Calculated properties

formula, method, remark, "enthalpy of activation, ΔH‡, at T = 298 K for a single step, with separated reactants as the zero of enthalpy [kJ/mol]"
gas-phase reaction WCl4 + NH3 → WCl3(NH2) + HCl, ωB97M(2)//PBE0-D3(BJ), not checked against measurements; the barrier from the reactants' complex may be much higher, 43.5